Computed values

Calculations on Ag1 In2 P1 Se2 (#119) with r²SCAN+SOC (remark: doubtful: it includes the strain energy of another functional's geometry) yield a formation energy from the elements of -0.47 eV per atom. Calculations on Ca6Zn5Ga (Cmmm) with PET-OMat-S (machine-learned potential) yield a formation energy from the elements of -0.29 eV per atom. Calculations on Mo1 N2 W2 Zr1 (#99) with PBEsol yield a formation energy from the elements of -0.25 eV per atom. Calculations on Al3 Ba2 In5 (#115) with TM (remark: doubtful: it includes the strain energy of another functional's geometry) yield a formation energy from the elements of -0.30 eV per atom. Calculations on Au1 Br7 Cs2 (#139) with r2SCAN yield a formation energy from the elements of -1.12 eV per atom. With MACE-MPA-0 (machine-learned potential), we obtain for Ag3 Ni5 (#69) a formation energy from the elements of 0.27 eV per atom. Calculations on Sc1 Se5 (#63) with vdW-DF3-opt2 (remark: doubtful: it includes the strain energy of another functional's geometry) yield a formation energy from the elements of -0.63 eV per atom. Calculations on Co1 Mn2 Ni12 (#12) with PBEsol yield a formation energy from the elements of 0.02 eV per atom. With MS1, we obtain for Ni1 Ru1 W2 (#139) (remark: doubtful: it includes the strain energy of another functional's geometry) a formation energy from the elements of 0.00 eV per atom. With MACE-MPA-0 (machine-learned potential), we obtain for SrPbGe (Pnma) a formation energy from the elements of -0.37 eV per atom. Calculations on As6 Ge3 Li2 Si1 (#1) with LDA (remark: doubtful: it includes the strain energy of another functional's geometry) yield a formation energy from the elements of -0.13 eV per atom. Calculations on Co3 Ir5 Ru4 (#156) with optB88-vdW (remark: doubtful: it includes the strain energy of another functional's geometry) yield a formation energy from the elements of 0.09 eV per atom. Calculations on Cu4 Hf1 Rh4 Zn4 Zr3 (#23) with r2SCAN yield a formation energy from the elements of -0.45 eV per atom. With HSE06, we obtain for Cu1 Ni5 (#123) (remark: doubtful: it includes the strain energy of another functional's geometry) a formation energy from the elements of 0.02 eV per atom. Calculations on Co1 Mg1 Rh1 Si1 (#216) with r²SCAN+rVV10 (remark: doubtful: it includes the strain energy of another functional's geometry) yield a formation energy from the elements of -0.49 eV per atom. With HSE06, we obtain for C5 Nb1 Ta2 V2 (#139) (remark: doubtful: it includes the strain energy of another functional's geometry) a formation energy from the elements of -0.60 eV per atom.